{"compound": "tetragonal SnMn3As", "space_group": "P-4m2", "method": "HSE06", "average DOS within approximately ±0.4 eV of the Fermi level [states/eV per atom]": 0.345, "largest local spin magnetic moment μ_spin [Bohr magnetons]": 4.555}